* otherwise H-passivated Ge(001)-(2×1) surface with the first atom dimerized with a single Sn atom, reaction Cl* + H* → HCl(g) (recombinative desorption) at neighbouring atoms of two dimers in one row (Ge-Cl and Ge-H), 2.56 nm² slab cell: rev-vdW-DF2//r2SCAN+rVV10 (remark: not checked against measurements) ΔE to the non-interacting products (reaction energy) 1.85 eV
* amorphous InGaZnO4, O atom (bonded to 1 In, 1 Ga and 1 Zn at 1.81 to 2.08 Å), defect-free, quenched sample 6: HSE06 on r2SCAN geometries (remark: such values missed their lab check; a learned potential made the glass) ¹⁷O quadrupolar coupling constant C_Q -3.29 MHz
* bare Ru(0001) slab, (benzene)(1,3-cyclohexadiene)ruthenium adsorbed on a full inhibitor layer of acetic acid (bound by AcOH → C2H3O2* + ½ H2; 7.6 per nm²), less one molecule per cell,, lateral cell area: 1.57 nm²: transition-state theory on r2SCAN+rVV10 (remark: not checked against measurements; with estimated vibrations) log10 of the rate coefficient for molecular desorption in s⁻¹ at 150 °C 12.9
* bare C54-TiSi2(001), Ta atom (in C12H29N3Ta; bonded to 3 N, and to 2 Si and Ti of the surface) of reacted Ta(NtBu)(NEt2)3 (split into C12H29N3Ta (on Si and Ti) and C4H10N (on Si and Ti)), coverage 0.64 per nm²: r2SCAN ΔSCF on r2SCAN+rVV10 geometries (remark: its lab check passed, but had no case like this; the thin slab distorts; the surface is metastable, as it has a lower form; its calibration, in a metal, may not carry over; other products may be lower; less sure for a transition metal in a compound) Ta 4f7/2 core-electron binding energy (CEBE) from E$_{F}$ on a scale anchored to one measured line 23.35 eV